Calculated properties

When the band of the Al-N stretch of NH2 bonded to Al and Hf (one mode per cell) at the reacting site after the step N-H* + HfCl4 → N-HfCl3* + HCl on AlN(10-10) with 1 ML NH2 atop surface Al and 1 ML H atop surface N (one per site) (0.9 nm² supercell) is calculated with HSE06-D3(BJ) (remark: the product may have lower forms), the mean length of the stretching bonds is 1.898 Å.